Calculated properties

crystal  symmetry  system  functional  work function [eV]
Nb$_{2}$Mo$_{3}$  C2/m  (100) surface plane, 6.5 Å thin film  r2SCAN+SOC  4.00
LiAu3  Pm-3m  (111) surface, 4.6 Å film  MS2  4.91
IrCoGeSi  P2$_{1}$  (100) surface plane, 9.4 Å thin film  revPBE  4.53
SrLaGe$_{4}$  P6/mmm  (11$\bar{2}$0) surface plane, 8.7 Å thin film  LDA  3.71